We ran RPBE on r2SCAN geometries on Sb in solid solution in RhAl (Pm-3m) (element-rich limits at μ_i = μ_i(pure element) or where a vacancy formation energy reaches zero, other compounds neglected) (remark: the same calculation in r2SCAN missed its lab check; may not be converged with the cell's size; this route is in doubt) and found that its Rh-rich equilibrium activation enthalpy of diffusion via V_Rh, with its most stable site as the zero of energy is 7.94 eV and its Q (V_Rh mechanism, equilibrium, Al-rich, from the most stable site) is 3.18 eV.